Formula  Space group  Case  Functional  Calculated band gap [eV]
Co$_{4}$NiIn$_{5}$ (110) surface  P4/mmm  8.7 Å thick layer  HSE06  0.0
EuTiO$_{3}$Cl  -  (100) film, ~9 Å thick, outermost O replaced by S  HSE06  1.6
SrTe$_{2}$ (100) surface  I4/mcm  3.5 Å thick layer  HSE06  1.6
Ir$_{3}$Pt (100) surface  I4/mmm  7.7 Å thick layer  HSE06  0.0
ScSb5Se3Te6  Cm  -  HSE06+D3  0.8
SrInN  P4/nmm  -  HSE06  0.0
YHOS  P2$_{1}$/m  -  HISS  4.2
Fe$_{4}$PdNi$_{7}$  P$\bar{1}$  -  HSE06  0.0
CaAg$_{4}$Bi  F$\bar{4}$3m  -  OFR2  0.0
ZrIr$_{2}$Zn (110) surface  Fm$\bar{3}$m  4.4 Å thick layer  HSE06  0.0
YAgS$_{2}$ (001) surface  P$\bar{4}$2$_{1}$m  12.2 Å thick layer  optB86b-vdW  1.8
Ca$_{3}$Pt$_{4}$Si$_{2}$  C2/m  -  vdW-DF-cx  0.0